Crystal; System; Functional; Remark; Result
Ga vacancy near the interface of SiO₂ on the polar faces of Al₀.₂₅Ga₀.₇₅N; 3.2 Å deep in Al₀.₂₅Ga₀.₇₅N, measured from interface 1 (metal-polar (0001) face of Al₀.₂₅Ga₀.₇₅N against SiO₂), 4 N neighbours; TASK; "one site in one model; not converged with the cell's size; the same calculation in HSE06 missed its lab check"; (-2/-3) charge transition level above the VBM of Al₀.₂₅Ga₀.₇₅N 2.32 eV
Al vacancy close to the Al₀.₂₅Ga₀.₇₅N(0001)/Al₂O₃ interface; 4.1-Å depth in Al₀.₂₅Ga₀.₇₅N relative to interface 2, (000-1) (N-polar) Al₀.₂₅Ga₀.₇₅N face adjoining Al₂O₃, bonded to 4 N atoms; HISS; "one site in one model; the defect moves or rebonds away from this site; the same calculation in HSE06 missed its lab check"; (+3/0) charge transition level above the VBM of Al₀.₂₅Ga₀.₇₅N 1.21 eV
an Al vacancy near the interface of Si3N4 on the polar faces of Al0.25Ga0.75N; 3.9 Å into the Al0.25Ga0.75N from interface 2, the N face, (000-1), of Al0.25Ga0.75N against Si3N4, at a site bonded to 4 N; HISS; "one site in one model; a nearby site is lower; a lower state of another sort isn't counted; the same calculation in HSE06 missed its lab check"; (-1/-2) charge transition level above the VBM of Al₀.₂₅Ga₀.₇₅N 2.63 eV